According to LDA, CoNi₅Si₆ (No. 25) has a density of states N(E) averaged over approximately E_F ± 0.4 eV of 0.277 states/eV per atom.

At the r2SCAN level, CoGaMg (No. 129) shows a B_0 of 82 GPa.